Computed values

| formula | space group | system | method | energy released on reacting with solid Si [eV per Si atom] | weight gain in the first step of silicon uptake [%] |
|---|---|---|---|---|---|
| M'-YTaO4 | P2/c | - | DFT (r2SCAN) | 0.67 | 15.6 |
| Ra2ScNbO6 | Fm-3m | - | DFT (r2SCAN) | 1.13 | 7.6 |
| NpPt15Al4 | P4/m | species: Si | DFT (r2SCAN) | 1.99 | 1.7 |